According to r2SCAN+rVV10, BaCuIn$_3$ [I4mm] has a ΔH$_f$ of -0.42 eV atom⁻¹.
At the DFT (r2SCAN) level, Pd$_{12}$Au$_3$Sb [P4/mmm] shows a G of 41 GPa and a modulus of elasticity of 115 GPa.